Simulation summary

Ca1 O6 Si2 Zn1 (C2/c, monoclinic) by hybrid DFT (HSE06) → calculated minimum direct energy gap 6.18 eV, calculated energy gap including spin-orbit interaction 6.04 eV